formula & case & functional & remark & ¹⁷O quadrupole coupling constant [MHz] \\
\hline
m-hafnium(IV) oxide & Nb–Ca complex (NbHf–CaHf), charge 0, spin 1/2, about C1 symmetry, nucleus: O with 3 Hf at 2.04 to 2.19 Å, 2.79 Å from the atom with the most spin & DD-PBE0 on HSE06 geometries & this charge is never the stable one; the sign means little, as η is near 1 & 1.36 \\